Calculated properties

Formula; Space group; Method; Magnetic moment [Bohr magnetons per atom]
monoclinic SrLu3AlSiO9; P2_1/c, #14; r²SCAN; 0.00
rhombohedral BaLaThCu3Sb4; R3m, #160; r2SCAN+rVV10; 0.00